Simulation summary

When NbGaF6 (niobium gallium fluoride) in R-3 is calculated with GGA-PBEsol (remark: without LO-TO splitting), the highest phonon wavenumber at q = 0 (without LO–TO splitting) is 657 cm⁻¹.
We ran r²SCAN on ScVO4 in P2/c (at 6 GPa) and found that its lowest optical phonon frequency at Γ (imaginary shown as negative) is 134.3 cm⁻¹, its average high-frequency dielectric constant is 6.114 and its directionally averaged long-wavelength refractive index is 2.473.
When the La-Ru-Zn-Sn compound La2Ru4ZnSn3 in P-4m2 is calculated with PET-OMat-S (machine-learned potential) (remark: without LO-TO splitting), the highest phonon wavenumber at q = 0 (without LO–TO splitting) is 227 cm⁻¹.
We ran GGA-PBEsol on MgLu3O in Pmmm and found that its lowest optical phonon frequency at Γ (imaginary shown as negative) is 75.31 cm⁻¹, its electron-phonon coupling strength λ is 0.404 and its 300 K electron mean free path is 4.935 nm.
We ran optB88-vdW on the Ba-Mg-Sn compound BaMgSn in P4/nmm and found that its theoretical E_gap is 0.00 eV.
When SrPb3S4 (strontium lead sulfide) in Pm-3m is calculated with HSE, the theoretical E_gap is 0.81 eV.
When the Zr-Ta-W compound ZrTa2W in P4/mmm is calculated with GGA-PBEsol, the orientation-averaged ρλ product is 6.173 10⁻¹⁶ Ω m², the basal-plane resistivity scaling figure of merit (ρ0λ) is 5.125 10⁻¹⁶ Ω m², the c-axis resistivity scaling figure of merit (ρ0λ) is 10.44 10⁻¹⁶ Ω m², the Poisson's ratio (Hill) is 0.409, the longitudinal wave speed cL in a polycrystal is 3.882 km/s and the vt (polycrystal) is 1.522 km/s.
We ran GGA-PBEsol on the Pd-Ni-Al compound PdNi2Al in P4/mmm (-1% uniaxial strain parallel to [001]) and found that its atomic volume is 12.0 Å³/atom.
When the Ti-W-Sn compound TiW2Sn in Ama2 is calculated with revTPSS, the D(E) averaged from about 0.2 eV below to about 0.2 eV above EF is 0.431 states/eV per atom.
We ran LDA on CdAs2 in I4122 (-2.25% uniaxial strain along [110], other dimensions held) and found that its lowest optical phonon frequency at Γ (imaginary shown as negative) is 47.26 cm⁻¹.
We ran GGA-PBEsol on the Nb-Ni-Sn compound NbNi6Sn in P4/mmm (remark: without LO-TO splitting) and found that its highest phonon wavenumber at q = 0 (without LO–TO splitting) is 271 cm⁻¹.
When SrAuGe3 (strontium gold germanide) in I4mm is calculated with GGA-PBEsol, the lowest optical phonon frequency at Γ (imaginary shown as negative) is 69.91 cm⁻¹, the basal-plane resistivity due to electron-phonon scattering at 300 K is 17.08 μΩ cm, the phonon-limited resistivity along the c axis at 300 K is 91.23 μΩ cm, the electron-phonon coupling strength λ is 0.505 and the 300 K electron mean free path is 8.494 nm.